Gd8C3S6 (space group P-31m); PBE; formation energy: -1.47 eV/atom
NiZr3Si3 (space group C2/m); r2SCAN; formation energy: -0.97 eV/atom
Mg3CaGeN4 (space group Cm); r2SCAN; formation energy: -0.85 eV/atom
Lu2NbO6H (space group P-1), spin-restricted; r2SCAN; formation energy: -3.16 eV/atom
LaCo5H3 (space group Amm2); r2SCAN; formation energy: -0.05 eV/atom
Ru3Na6O10 (space group C2); r2SCAN; formation energy: -1.50 eV/atom
TlF3 (space group Fd-3m); r2SCAN; formation energy: -1.94 eV/atom; vs measured: TlF3 (Pnma): formation enthalpy -136.9 kcal/mol (298 K)
TaAcRa2O6 (space group C2/m); r2SCANh; formation energy: -3.28 eV/atom
Y5Al3 (space group P63/mcm); PBE; formation energy: -0.30 eV/atom
NbTeSCl2 (space group Cm); r2SCAN; formation energy: -1.06 eV/atom
FeK4Te3O12 (space group R-3m); r2SCAN; formation energy: -1.45 eV/atom
ScMn4Ca4O11 (space group P1); r2SCAN+U; formation energy: -2.75 eV/atom